First-principles data

Calculations on LuZrF7 (P21212) with DFT-r2SCAN yield a crystallographic density D$_x$ of 5.16 g/cc and an atomisation energy per atom of 5.98 eV per atom.

With r2SCAN+rVV10, we obtain for Ta7Mo2Pb (P4/nmm) a crystallographic density D$_x$ of 14.94 g/cc, an atomisation energy per atom of 7.37 eV per atom and an electronic density of states at the Fermi level N(E$_F$) of 0.85 per eV per atom.